Relaxed structures from a DFT study of Pt(cyclo[CCHCHCHCH]) adsorbed on Pt(111)

They can include metastable forms and reference structures, such as a clean host or a free molecule. Learned potentials proposed many of the starting structures, and made any amorphous part.

A slab (C5H4Pt77), relaxed in rev-vdW-DF2 with the first 38 atoms held:
86
Lattice="12.1874 0 0 -6.0937 10.5546 0 0 0 25" pbc="T T F"
Pt 0 0 6
Pt 4.811 0.555 6
Pt 9.622 1.111 6
Pt 2.245 1.667 6
Pt 7.056 2.222 6
Pt -0.321 2.777 6
Pt 4.49 3.333 6
Pt 9.301 3.889 6
Pt 1.924 4.444 6
Pt 6.735 5 6
Pt -0.641 5.555 6
Pt 4.169 6.111 6
Pt -3.207 6.666 6
Pt 1.604 7.222 6
Pt 6.414 7.777 6
Pt -0.962 8.333 6
Pt 3.849 8.888 6
Pt -3.528 9.444 6
Pt 1.283 9.999 6
Pt 3.207 0.37 8.283
Pt 8.018 0.926 8.283
Pt 0.641 1.481 8.283
Pt 5.452 2.037 8.283
Pt 10.263 2.592 8.283
Pt 2.886 3.148 8.283
Pt 7.697 3.703 8.283
Pt 0.321 4.259 8.283
Pt 5.132 4.814 8.283
Pt -2.245 5.37 8.283
Pt 2.566 5.925 8.283
Pt 7.377 6.481 8.283
Pt 0 7.036 8.283
Pt 4.811 7.592 8.283
Pt -2.566 8.147 8.283
Pt 2.245 8.703 8.283
Pt -5.132 9.258 8.283
Pt -0.321 9.814 8.283
Pt 4.49 10.369 8.283
Pt 1.603 0.181 10.532
Pt 6.409 0.728 10.533
Pt 3.843 1.844 10.533
Pt 6.094 3.512 10.529
Pt 3.537 4.625 10.519
Pt 0.978 5.739 10.523
Pt 5.776 6.297 10.528
Pt -1.614 6.856 10.539
Pt 3.214 7.428 10.528
Pt 5.452 9.084 10.528
Pt 11.222 1.32 10.61
Pt 8.664 2.409 10.565
Pt 1.253 2.951 10.59
Pt -1.278 4.062 10.59
Pt 8.357 5.159 10.56
Pt -4.174 7.944 10.557
Pt 0.635 8.519 10.554
Pt -1.927 9.613 10.553
Pt 2.903 10.228 10.587
Pt -0.48 5.637 12.725
Pt 4.809 0.541 12.844
Pt 2.288 1.651 12.842
Pt 6.987 2.204 12.809
Pt 4.488 3.338 12.833
Pt 2.006 4.455 12.817
Pt 6.693 5.015 12.817
Pt 4.179 6.121 12.829
Pt -3.299 6.729 12.834
Pt 1.669 7.269 12.836
Pt 6.37 7.79 12.842
Pt 3.856 8.902 12.843
Pt 1.267 9.996 12.845
Pt -6.066 10.509 12.817
Pt 9.234 3.872 12.887
Pt -0.974 8.341 12.924
Pt -3.523 9.47 12.851
Pt 9.58 1.1 12.991
Pt -0.254 2.766 13.016
C 9.834 1.888 14.949
Pt -1.79 6.158 14.881
C -0.883 2.063 15.044
C 9.274 3.286 14.964
C -0.564 3.458 15.077
C -1.823 4.234 15.078
H -0.222 1.268 15.39
H 8.276 3.482 15.361
H 0.38 3.87 15.434
H 9.367 1.136 15.598

A slab (C5H4Pt77), relaxed in rev-vdW-DF2 with the first 38 atoms held:
86
Lattice="12.1874 0 0 -6.0937 10.5546 0 0 0 25" pbc="T T F"
Pt 0 0 6
Pt 4.811 0.555 6
Pt 9.622 1.111 6
Pt 2.245 1.667 6
Pt 7.056 2.222 6
Pt -0.321 2.777 6
Pt 4.49 3.333 6
Pt 9.301 3.889 6
Pt 1.924 4.444 6
Pt 6.735 5 6
Pt -0.641 5.555 6
Pt 4.169 6.111 6
Pt -3.207 6.666 6
Pt 1.604 7.222 6
Pt 6.414 7.777 6
Pt -0.962 8.333 6
Pt 3.849 8.888 6
Pt -3.528 9.444 6
Pt 1.283 9.999 6
Pt 3.207 0.37 8.283
Pt 8.018 0.926 8.283
Pt 0.641 1.481 8.283
Pt 5.452 2.037 8.283
Pt 10.263 2.592 8.283
Pt 2.886 3.148 8.283
Pt 7.697 3.703 8.283
Pt 0.321 4.259 8.283
Pt 5.132 4.814 8.283
Pt -2.245 5.37 8.283
Pt 2.566 5.925 8.283
Pt 7.377 6.481 8.283
Pt 0 7.036 8.283
Pt 4.811 7.592 8.283
Pt -2.566 8.147 8.283
Pt 2.245 8.703 8.283
Pt -5.132 9.258 8.283
Pt -0.321 9.814 8.283
Pt 4.49 10.369 8.283
Pt 6.412 0.739 10.527
Pt 11.224 1.291 10.525
Pt 8.656 2.409 10.522
Pt -1.289 4.087 10.526
Pt 8.328 5.188 10.528
Pt 5.763 6.283 10.53
Pt -1.601 6.855 10.548
Pt 3.183 7.394 10.537
Pt 5.442 9.057 10.527
Pt 2.882 10.175 10.526
Pt 1.609 0.201 10.571
Pt 3.824 1.846 10.575
Pt 1.281 2.966 10.573
Pt 6.058 3.515 10.565
Pt 3.502 4.611 10.595
Pt 0.977 5.7 10.615
Pt -4.173 7.977 10.561
Pt 0.624 8.501 10.554
Pt -1.936 9.616 10.554
Pt 4.977 0.538 12.75
Pt 9.611 1.103 12.828
Pt 7.113 2.236 12.828
Pt -0.428 2.792 12.788
Pt 9.281 3.899 12.83
Pt 6.742 4.998 12.837
Pt 4.181 6.143 12.807
Pt -3.221 6.636 12.845
Pt 6.377 7.746 12.836
Pt 3.827 8.881 12.836
Pt 1.338 9.98 12.839
Pt 6.031 10.507 12.807
Pt 2.122 1.66 12.9
Pt 4.538 3.3 12.901
Pt -0.682 5.582 12.852
Pt 1.576 7.247 12.863
Pt -0.986 8.332 12.914
Pt -3.598 9.348 12.869
Pt 1.904 4.484 13.059
C 3.05 1.793 14.935
C 3.877 3.054 14.89
Pt -2.364 10.523 14.894
C 1.659 2.172 14.992
C 2.904 4.169 15.048
C 1.572 3.65 15.08
H 0.855 1.525 15.342
H 3.196 5.141 15.445
H 4.796 3.09 15.486
H 0.718 4.159 15.528

A slab (C5H4Pt77), relaxed in rev-vdW-DF2 with the first 38 atoms held:
86
Lattice="12.1874 0 0 -6.0937 10.5546 0 0 0 25" pbc="T T F"
Pt 0 0 6
Pt 4.811 0.555 6
Pt 9.622 1.111 6
Pt 2.245 1.667 6
Pt 7.056 2.222 6
Pt -0.321 2.777 6
Pt 4.49 3.333 6
Pt 9.301 3.889 6
Pt 1.924 4.444 6
Pt 6.735 5 6
Pt -0.641 5.555 6
Pt 4.169 6.111 6
Pt -3.207 6.666 6
Pt 1.604 7.222 6
Pt 6.414 7.777 6
Pt -0.962 8.333 6
Pt 3.849 8.888 6
Pt -3.528 9.444 6
Pt 1.283 9.999 6
Pt 3.207 0.37 8.283
Pt 8.018 0.926 8.283
Pt 0.641 1.481 8.283
Pt 5.452 2.037 8.283
Pt 10.263 2.592 8.283
Pt 2.886 3.148 8.283
Pt 7.697 3.703 8.283
Pt 0.321 4.259 8.283
Pt 5.132 4.814 8.283
Pt -2.245 5.37 8.283
Pt 2.566 5.925 8.283
Pt 7.377 6.481 8.283
Pt 0 7.036 8.283
Pt 4.811 7.592 8.283
Pt -2.566 8.147 8.283
Pt 2.245 8.703 8.283
Pt -5.132 9.258 8.283
Pt -0.321 9.814 8.283
Pt 4.49 10.369 8.283
Pt 11.239 1.29 10.537
Pt 8.684 2.407 10.517
Pt 6.116 3.523 10.525
Pt -1.258 4.082 10.529
Pt -1.579 6.853 10.539
Pt 3.199 7.404 10.531
Pt -4.166 7.961 10.545
Pt 0.638 8.512 10.53
Pt 5.457 9.06 10.549
Pt 2.871 10.19 10.531
Pt 1.613 0.194 10.561
Pt 6.377 0.738 10.584
Pt 3.854 1.851 10.564
Pt 1.304 2.959 10.563
Pt 3.546 4.609 10.569
Pt 8.351 5.184 10.561
Pt 1.006 5.697 10.606
Pt 5.787 6.294 10.559
Pt -1.919 9.648 10.584
Pt 9.651 1.113 12.833
Pt 7.181 2.216 12.781
Pt -0.318 2.789 12.824
Pt 4.663 3.34 12.801
Pt 9.394 3.893 12.839
Pt 4.072 6.259 12.76
Pt -3.143 6.695 12.844
Pt 1.561 7.272 12.843
Pt 3.831 8.951 12.837
Pt -3.548 9.405 12.839
Pt 1.268 10.02 12.838
Pt 6.073 10.528 12.842
Pt 2.17 1.63 12.893
Pt 6.905 5.03 12.864
Pt -0.597 5.559 12.852
Pt 6.415 7.769 12.91
Pt -0.949 8.35 12.852
Pt 4.719 0.562 13.045
Pt 2.007 4.385 13.022
C 4.085 1.476 14.934
C 2.704 2.075 14.865
C 5.002 2.619 14.942
C 2.821 3.593 14.873
C 4.295 3.872 14.909
Pt 5.276 5.566 14.883
H 6.058 2.531 15.204
H 1.933 1.635 15.508
H 4.255 0.63 15.612
H 2.17 4.142 15.568

A slab (C5H4Pt77), relaxed in rev-vdW-DF2 with the first 38 atoms held:
86
Lattice="12.1874 0 0 -6.0937 10.5546 0 0 0 25" pbc="T T F"
Pt 0 0 6
Pt 4.811 0.555 6
Pt 9.622 1.111 6
Pt 2.245 1.667 6
Pt 7.056 2.222 6
Pt -0.321 2.777 6
Pt 4.49 3.333 6
Pt 9.301 3.889 6
Pt 1.924 4.444 6
Pt 6.735 5 6
Pt -0.641 5.555 6
Pt 4.169 6.111 6
Pt -3.207 6.666 6
Pt 1.604 7.222 6
Pt 6.414 7.777 6
Pt -0.962 8.333 6
Pt 3.849 8.888 6
Pt -3.528 9.444 6
Pt 1.283 9.999 6
Pt 3.207 0.37 8.283
Pt 8.018 0.926 8.283
Pt 0.641 1.481 8.283
Pt 5.452 2.037 8.283
Pt 10.263 2.592 8.283
Pt 2.886 3.148 8.283
Pt 7.697 3.703 8.283
Pt 0.321 4.259 8.283
Pt 5.132 4.814 8.283
Pt -2.245 5.37 8.283
Pt 2.566 5.925 8.283
Pt 7.377 6.481 8.283
Pt 0 7.036 8.283
Pt 4.811 7.592 8.283
Pt -2.566 8.147 8.283
Pt 2.245 8.703 8.283
Pt -5.132 9.258 8.283
Pt -0.321 9.814 8.283
Pt 4.49 10.369 8.283
Pt 1.623 0.178 10.525
Pt 3.866 1.842 10.529
Pt 3.534 4.607 10.528
Pt 8.341 5.178 10.53
Pt 0.958 5.729 10.547
Pt 5.774 6.284 10.523
Pt 3.199 7.382 10.525
Pt -4.161 7.959 10.527
Pt 5.457 9.065 10.525
Pt -1.902 9.613 10.537
Pt 6.448 0.721 10.596
Pt 11.212 1.28 10.572
Pt 8.681 2.382 10.577
Pt 1.275 2.941 10.559
Pt 6.118 3.48 10.568
Pt -1.267 4.059 10.553
Pt -1.582 6.839 10.553
Pt 0.669 8.545 10.611
Pt 2.887 10.172 10.575
Pt 4.789 0.549 12.812
Pt 2.303 1.643 12.842
Pt 4.497 3.331 12.842
Pt 9.234 4.038 12.752
Pt 1.965 4.433 12.842
Pt 6.699 5.04 12.834
Pt 4.181 6.075 12.831
Pt -3.207 6.724 12.838
Pt 1.61 7.162 12.842
Pt 6.44 7.766 12.832
Pt 3.901 8.773 12.787
Pt -3.499 9.431 12.837
Pt -6.009 10.511 12.81
Pt 9.698 0.995 12.898
Pt 7.069 2.275 12.906
Pt -0.195 2.749 12.866
Pt -0.625 5.528 12.902
Pt -0.958 8.3 12.857
Pt 1.269 9.957 13.056
C 9.119 1.726 14.935
C 7.615 1.809 14.894
Pt -1.832 3.23 14.888
C 9.49 0.333 14.993
C 7.139 0.406 15.049
C 2.164 10.07 15.08
H 4.362 10.518 15.339
H 6.153 0.169 15.45
H 7.124 2.583 15.496
H 2.153 9.074 15.521

A slab (C5H4Pt77), relaxed in rev-vdW-DF2 with the first 38 atoms held:
86
Lattice="12.1874 0 0 -6.0937 10.5546 0 0 0 25" pbc="T T F"
Pt 0 0 6
Pt 4.811 0.555 6
Pt 9.622 1.111 6
Pt 2.245 1.667 6
Pt 7.056 2.222 6
Pt -0.321 2.777 6
Pt 4.49 3.333 6
Pt 9.301 3.889 6
Pt 1.924 4.444 6
Pt 6.735 5 6
Pt -0.641 5.555 6
Pt 4.169 6.111 6
Pt -3.207 6.666 6
Pt 1.604 7.222 6
Pt 6.414 7.777 6
Pt -0.962 8.333 6
Pt 3.849 8.888 6
Pt -3.528 9.444 6
Pt 1.283 9.999 6
Pt 3.207 0.37 8.283
Pt 8.018 0.926 8.283
Pt 0.641 1.481 8.283
Pt 5.452 2.037 8.283
Pt 10.263 2.592 8.283
Pt 2.886 3.148 8.283
Pt 7.697 3.703 8.283
Pt 0.321 4.259 8.283
Pt 5.132 4.814 8.283
Pt -2.245 5.37 8.283
Pt 2.566 5.925 8.283
Pt 7.377 6.481 8.283
Pt 0 7.036 8.283
Pt 4.811 7.592 8.283
Pt -2.566 8.147 8.283
Pt 2.245 8.703 8.283
Pt -5.132 9.258 8.283
Pt -0.321 9.814 8.283
Pt 4.49 10.369 8.283
Pt 1.605 0.195 10.53
Pt 6.417 0.732 10.527
Pt 11.214 1.312 10.539
Pt 8.654 2.422 10.546
Pt 1.293 2.967 10.529
Pt -1.29 4.085 10.526
Pt 0.968 5.737 10.535
Pt -1.611 6.84 10.53
Pt -4.167 7.96 10.529
Pt 0.652 8.502 10.525
Pt 5.438 9.088 10.517
Pt -1.923 9.628 10.524
Pt 2.882 10.185 10.537
Pt 3.873 1.877 10.565
Pt 6.105 3.548 10.616
Pt 3.551 4.63 10.577
Pt 8.293 5.18 10.643
Pt 5.766 6.294 10.602
Pt 3.228 7.379 10.588
Pt -0.013 0.057 12.829
Pt 4.785 0.506 12.837
Pt 2.224 1.669 12.832
Pt 7.017 2.069 12.784
Pt -0.292 2.793 12.831
Pt 9.422 3.866 12.848
Pt 1.909 4.445 12.815
Pt -0.631 5.575 12.837
Pt -3.156 6.725 12.839
Pt 6.421 7.936 12.782
Pt -0.957 8.338 12.825
Pt 3.843 8.953 12.847
Pt -3.517 9.478 12.829
Pt 1.284 9.946 12.84
Pt 9.616 1.12 12.854
Pt 4.491 3.233 12.917
Pt 1.564 7.243 12.851
Pt 4.047 6.22 12.968
Pt 6.724 5.234 13.062
C 4.934 5.352 14.506
Pt 7.763 3.559 14.792
C 4.669 3.942 14.901
C 6.115 5.809 15.191
H 3.667 3.715 15.297
H 6.404 6.854 15.313
C 5.791 3.559 15.809
C 6.59 4.727 16.074
H 5.701 2.707 16.484
H 7.153 4.921 16.991
